Calculated properties

Crystal & Symmetry & System & Method & Result \\
\hline
CHf$_{2}$Po & P6$_{3}$/mmc & - & GGA-PBEsol & magnetization M 0.00 μ_B/atom \\
CsW3Br3Cl4 & R3 & (0001) surface & r2SCAN meta-GGA & E$_{surf}$ 0.07 J/m2 \\
KTlIn2Te4 & I422 & temperature: 600, bands: hse06, carriers: electrons, doping: 19 & perturbation theory (r2SCAN) & electronic contribution to the dielectric constant as entered in AMSET 9.1 \\
BaHfSe$_{3}$ & P6$_{3}$/mmc & (10$\bar{1}$0) slab & r2SCAN+rVV10 & E$_{surf}$ 0.34 J/m2 \\